Simulation summary

AuLaSe in No. 62; r2SCAN+rVV10; average volume per atom 25.9 Å^3/atom